Computed values

Hg2MgS3 in Imm2, orthorhombic
functional: DFT-PBEsol
formation energy per atom: -0.60 eV per atom